r2SCAN+rVV10 run on PbIn2S4 (302) surface [Pnma, No. 62] finished: surface energy = 0.6 J/m2
r2SCAN meta-GGA run on Fe9Co2Cu (110) surface [P4/mmm, No. 123] finished: surface energy = 2.5 J/m2